Calculated properties

Within HISS, monoclinic CaClI (C2/m) (uniaxially strained by +3% along [001], zero transverse strain) is found to have a theoretical band gap of 5.79 eV.
orthorhombic lanthanum yttrium oxide ((001) in-plane biaxial strain of -2.4%) was studied in HSE06, where its theoretical band gap equals 6.26 eV.
Within TM, IrCu (P4/nmm) (on the lattice of AgCu) (remark: doubtful: the cell isn't fully relaxed) is found to have a theoretical band gap of 0.00 eV.
Within HSE06, monoclinic CdMg3ZnS2Te3 (Cm) ((001) plane strained biaxially by -2.4%, remaining dimensions unchanged) is found to have a theoretical band gap of 2.23 eV.